Simulation summary

tetragonal (P42/nmc) Hf0.5Zr0.5O2 with La on 6.25% of the cation sites and compensating vacancies on 1.56% of the O sites, clamped to the polar phase's (111) plane at -2% biaxial strain, in its own lowest orientation, one quasi-random Hf15Zr15La2O63 cell | r2SCAN+rVV10 (remark: not checked against measurements; the tetragonal cell is distorted, and is tetragonal only on average) | calculated band-gap energy (counting any defect levels): 4.5 eV
vacancy-compensated Ca-doped HfO₂ (monoclinic, P21/c) with 3.12% Ca on cation sites and 1.56% vacancies on O sites, film constrained in plane to the (001) net of the polar phase, biaxially strained by +1%, own lowest-energy orientation, alloy modeled by one Hf₃₁CaO₆₃ SQS | HSE06 on r2SCAN+rVV10 geometries (remark: not checked against measurements) | calculated band-gap energy (counting any defect levels): 5.5 eV
vacancy-compensated antipolar Pbca-HfO₂ (3.12 cation% La, 3.12 cation% Al, 1.56% of O sites vacant), no applied stress, one SQS realization with cell contents Hf₃₀LaAlO₆₃ | LDA (remark: not checked against measurements) | calculated band-gap energy (counting any defect levels): 3.8 eV
layered hexagonal (held flat) GaN with B on 8.33% of the cation sites, stress-free, one quasi-random Ga44B4N48 cell | LDA (remark: the same calculation in HSE06 missed its lab check) | calculated band-gap energy (counting any defect levels): 2.1 eV
(110) SrTiO₃/BaZrO₃ perovskite SL, 1 and 1 cation planes in turn, stress-free, space group Fmm2 | LDA (remark: not checked against measurements) | calculated band-gap energy: 2.5 eV
rock-salt MgO with 2 Ba for Mg in 16 formula units, one quasi-random cell, stress-free, space group Fmm2 | DD-PBE0 on r2SCAN+rVV10 geometries (remark: not checked against measurements; the rock-salt cell is partly reconstructed) | calculated band-gap energy: 5.7 eV
polar orthorhombic ZrO₂ (space group 29) with cation-site Gd at 6.25% and compensating O vacancies on 1.56% of the O sublattice, (001) film, biaxial strain ε = -3%, one Zr₃₀Gd₂O₆₃ quasirandom cell, lowest-lying unconstrained +P to −P path found, 32 f.u. | HSE06 on r2SCAN+rVV10 geometries (remark: 4f levels left out) | calculated band-gap energy (at the transition state): 5.3 eV
antipolar o-Hf₀.₅Zr₀.₅O₂ (Pbca) with 3.12% Ca cation substitution compensated by 1.56% vacancies on the O sublattice, film constrained in plane to the (111) net of the polar phase, biaxially strained by -1%, own lowest-energy orientation, alloy modeled by one Zr₁₆Hf₁₅CaO₆₃ SQS | HSE06 on r2SCAN+rVV10 geometries (remark: not checked against measurements) | calculated band-gap energy (counting any defect levels): 5.4 eV
polar orthorhombic (Pca21) Hf0.5Zr0.5O2 with V on 12.5% of the cation sites and compensating vacancies on 3.12% of the cation sites, stress-free, one quasi-random Zr14Hf13V4O64 cell | HSE (remark: not checked against measurements; the polar phase is strongly distorted) | calculated band-gap energy (counting any defect levels): 3.6 eV
antipolar orthorhombic (Pbca) Hf0.5Zr0.5O2 with In on 6.25% of the cation sites and Ta on 6.25% of the cation sites, stress-free, one quasi-random Hf14Zr14In2Ta2O64 cell | r²SCAN (remark: not checked against measurements) | calculated band-gap energy (counting any defect levels): 4.2 eV
cubic zinc-blende GaN with 12.5% of the cations substituted by Zn and 12.5% by Ti, no applied stress, one SQS realization with cell contents Ga₃₆Zn₆Ti₆N₄₈ | GGA-PBEsol (remark: the same calculation in HSE06 missed its lab check) | calculated band-gap energy (counting any defect levels): 1.7 eV
cell of 16 MgO formula units in the NaCl structure with 1 Be substituting for Mg, pseudomorphic (111) layer, biaxial strain ε∥ = -2%, sp. gr. Cm | LDA (remark: not checked against measurements) | calculated band-gap energy: 5.2 eV